the gas-phase dissociative electron attachment e⁻ + Pt(CO)3 → Pt(CO)2⁻ + CO was studied in ωB97M-V//ωB97X-D3(BJ) (remark: not checked against measurements), where its thermodynamic threshold (T = 0 K) equals 0.09 eV.
the gas-phase dissociative electron attachment e⁻ + AlHFCl → AlFCl + H⁻ was studied in CCSD(T)//ωB97X-D3(BJ) (remark: not checked against measurements), where its thermodynamic threshold (T = 0 K) equals 2.91 eV.
the gas-phase dissociative ionization e⁻ + SnH2Cl2 → SnH2Cl⁺ + Cl + 2 e⁻ was studied in ωB97M-V//ωB97X-D3(BJ) (remark: not checked against measurements), where its thermodynamic threshold (T = 0 K) equals 11.72 eV.
dissociative electron attachment to gas-phase BO2 yielding BO⁻ + O was studied in B2GP-PLYP-D3(BJ)//ωB97X-D3(BJ) (remark: not checked against measurements), where its thermodynamic threshold (T = 0 K) equals 2.96 eV.
the gas-phase dissociative electron attachment e⁻ + ScCl2(OMe) → ScCl2⁻ + OCH3 was studied in PBE0-D3(BJ)//ωB97X-D3(BJ) (remark: not checked against measurements), where its thermodynamic threshold (T = 0 K) equals 3.48 eV.
Within ωB97M-V//ωB97X-D3(BJ), the electron-induced heterolytic cleavage MoO2S → MoOS⁺ + O⁻ in the gas phase (remark: not checked against measurements) is found to have a thermodynamic threshold (T = 0 K) of 12.48 eV.
Within ωB97M-V//ωB97X-D3(BJ), the gas-phase dissociative electron attachment e⁻ + CoCl2(SMe2) → CoCl(SMe2)⁻ (as loosely held pieces) + Cl (remark: not checked against measurements; a ground state's spin is unsure) is found to have a thermodynamic threshold (T = 0 K) of 2.96 eV.
Within B2GP-PLYP-D3(BJ)//ωB97X-D3(BJ), the gas-phase dissociative electron attachment e⁻ + InH2(OH) → InH2 + OH⁻ (remark: not checked against measurements) is found to have a thermodynamic threshold (T = 0 K) of 2.20 eV.
Within ωB97M-V//ωB97X-D3(BJ), the gas-phase dissociative ionization e⁻ + InCl2(NEt2) → InCl(NEt2) + Cl⁺ + 2 e⁻ (remark: not checked against measurements) is found to have a thermodynamic threshold (T = 0 K) of 16.70 eV.
the reaction AcOH(g) + e⁻ → HOCO⁻(g) + CH3(g) (parent molecule: acetic acid) was studied in r2SCAN-D4//ωB97X-D3(BJ) (remark: not checked against measurements), where its thermodynamic threshold (T = 0 K) equals 2.50 eV.
Within CCSD(T)//ωB97X-D3(BJ), the gas-phase ion-pair formation e⁻ + Si(OH)2(OMe) → Si(OH)2⁺ + OCH3⁻ + e⁻ (remark: not checked against measurements) is found to have a thermodynamic threshold (T = 0 K) of 10.46 eV.
the gas-phase dissociative ionization e⁻ + SnBr3 → SnBr2 + Br⁺ + 2 e⁻ was studied in r2SCAN-D4//ωB97X-D3(BJ) (remark: not checked against measurements), where its thermodynamic threshold (T = 0 K) equals 13.45 eV.
Within B2GP-PLYP-D3(BJ)//ωB97X-D3(BJ), the gas-phase ion-pair formation e⁻ + SiCl2(thf) → SiCl2⁻ + THF⁺ + e⁻ (thf: tetrahydrofuran) (remark: not checked against measurements) is found to have a thermodynamic threshold (T = 0 K) of 9.00 eV.
Within B2GP-PLYP-D3(BJ)//ωB97X-D3(BJ), the gas-phase ion-pair formation e⁻ + AlHBr → AlBr⁺ + H⁻ + e⁻ (remark: not checked against measurements) is found to have a thermodynamic threshold (T = 0 K) of 9.92 eV.
the gas-phase electron-impact dissociative ionization AgCl(N2) + e⁻ → Cl⁺ + Ag(N2) + 2e⁻ was studied in B2GP-PLYP-D3(BJ)//ωB97X-D3(BJ) (remark: not checked against measurements; a ligand is only loosely held, with no true bond), where its thermodynamic threshold (T = 0 K) equals 16.52 eV.
Within PBE0-D3(BJ)//ωB97X-D3(BJ), dissociative electron ionisation of an isolated WH2Cl molecule into WHCl⁺, atomic hydrogen and 2 outgoing electrons (remark: not checked against measurements) is found to have a thermodynamic threshold (T = 0 K) of 11.07 eV.